First-principles data

amorphous InGaZnO4, Ga atom (bonded to 4 O; 3.44 Å from the defect) at an O vacancy holding two H (charge +2; as one H on metal and a hydroxyl; the missing O was bonded to 1 In, 1 Ga and 1 Zn; nearest metals Ga at 1.8 Å, In at 2.4 Å, Zn at 2.5 Å, Zn at 3.0 Å and Ga at 3.6 Å)
functional: r2SCAN
remark: not checked against measurements; a learned potential made the glass; without the cell's charged background, about 0.2 eV higher per unit of positive charge; with the core hole its sign may differ
initial-state ΔBE(Ga 1s) vs. the Ga mean in the defect-free film: 0.03 eV
Ga 1s BE shift (initial state only, same atom, defective minus pristine): 0.16 eV